Computed values

* wurtzite Al0.67Sc0.33N with Mg on 2.08% of the cation sites and O on 2.08% of the anion sites, stress-free, one quasi-random Al31Sc16MgN47O cell: r2SCAN (remark: not checked against measurements) lattice parameter a 3.269 Å, c lattice parameter 5.009 Å